First-principles data

Formula	Case	Functional	Remark	log10 of the defect diffusion coefficient in cm²/s for charge state +1 at 100 °C	log10 of the defect diffusion coefficient in cm²/s for charge state +1 at 200 °C	log10 of the defect diffusion coefficient in cm²/s for charge state +1 at 300 °C	log10 of the defect diffusion coefficient in cm²/s for charge state +1 at 400 °C
interstitial hydrogen in amorphous tin zinc oxide (Sn:Zn = 1:1)	model 3 (155 atoms/cell)	DD-PBE0 + transition-state theory with r²SCAN prefactors	a learned potential made the glass; the activation energy is too high, to judge by measurements on In-Ga-Zn oxides	-15.9	-12.9	-11.1	-9.9